{"compound": "NaCdAs", "space_group": "Pnma, no. 62", "method": "HSE06+D3", "total magnetic moment per atom [μ_B/atom]": 0.0}
{"compound": "Pb₄MgIn₂O₈", "space_group": "P1̄, no. 2", "method": "r2SCAN", "total magnetic moment per atom [μ_B/atom]": 0.0}
{"compound": "LaCd₂", "space_group": "Imma, no. 74", "method": "r2SCAN", "mass per unit volume [g cm⁻³]": 7.34, "energy above the convex hull of competing phases [meV atom⁻¹]": -38, "cohesion energy [eV/atom]": 2.44, "density of states at the Fermi energy [per eV per atom]": 0.94}
{"compound": "Rh₃ZnGa₂", "space_group": "P3̄m1, no. 164", "method": "r2SCAN", "formation energy per atom [eV/atom]": -0.7}